First-principles data

1. amorphous oxide with a metal composition of In:Ga:Zn = 2:1:1, O atom (bonded to 2 In and 2 Zn; 2.66 Å from the defect) at an O vacancy holding one H (charge +1; as H on metal; the missing O was bonded to 3 In and 1 Zn; nearest metals Zn at 1.9 Å, In at 2.2 Å, In at 2.4 Å, In at 2.6 Å and In at 3.5 Å): HSE06 on r²SCAN geometries (remark: such values missed their lab check; a learned potential made the glass) electric quadrupole coupling constant C_Q of the O-17 nucleus -1.22 MHz
2. amorphous In-Ga-Zn oxide (In:Ga:Zn = 1:3:2), O atom (bonded to 1 In, 1 Ga and 1 Zn; 3.14 Å from the defect) at interstitial H (charge +1; as a hydroxyl; nearest metals Ga at 2.4 Å, In at 2.7 Å, In at 2.7 Å, Ga at 3.0 Å and Zn at 3.3 Å): HSE06 on r²SCAN geometries (remark: such values missed their lab check; a learned potential made the glass) electric quadrupole coupling constant C_Q of the O-17 nucleus 6.31 MHz